Simulation summary

Q: What does r²SCAN+rVV10 give for GeSiSe3 (space group C2/m)?
A: The effective mass of electrons along the crystallographic b axis is 0.18 m₀, the electron effective mass along a direction 9° from [100] is 0.46 m₀ and the electron effective mass in a direction tilted 9 degrees from the perpendicular to the ab plane is 3.2 m₀.

Q: What does r2SCAN give for HfNiPtZn (space group I-4m2)?
A: The shortest Hf–Ni distance is 2.73 Å, the shortest Hf–Pt distance is 2.73 Å and the shortest Ni–Zn distance is 2.73 Å.

Task: estimate the r2SCAN result for TlCrO4F (space group C2/m).
Answer: F-site Vzz -9.53 ×10²¹ V/m² and (Vxx − Vyy)/Vzz at the F site 0.93

Task: estimate the r²SCAN+rVV10 result for C18H14N2O5 (space group Cmc21).
Answer: energy separation ΔE to the next valence band 0.00 eV

Q: What does r²SCAN shifted to the HSE06 gap + spin-orbit coupling give for TlHgIrF6 (space group P-31c)?
A: The refractive index n (λ → ∞) is 1.91, the ε∞ is 3.66, the real refractive index (589 nm) is 2.56, the zero-frequency electronic birefringence Δn(0) is 0.301, the birefringence value (Δn) at λ = 589 nm is 1.076 and the photon energy hν at the 1 per micron onset of direct absorption is 2.22 eV.

Task: estimate the r²SCAN+rVV10 result for C12H10AgN5O3 (space group P-1).
Answer: N 2p orbital occupancy per atom 2.9, band center ε_2p − E_VBM of occupied N states -5.74 eV, H 1s orbital occupancy per atom 0.7 and band center ε_1s − E_VBM of occupied H states -6.25 eV

Task: estimate the r2SCAN result for La6MgAg5 (space group Immm).
Answer: Drude plasma energy ħΩ_p 3.55 eV, root-mean-square Fermi velocity 4.23 ×10⁵ m/s, product of resistivity and mean free path 17.6 ×10⁻¹⁶ Ω m², minimum plasma frequency 3.28 eV, Drude plasma energy (maximum over directions) 3.85 eV and ρλ product along the best axis 14.8 ×10⁻¹⁶ Ω m²

Task: estimate the r2SCAN result for InMoSbO6 (space group P42nm).
Answer: energy above the hull (EAH) 65 meV/atom, cohesive energy (E_coh) 4.86 eV/atom, theoretical density 6.59 g/cc and formation energy E_f calculated with spin–orbit coupling (SOC) -1.781 eV/atom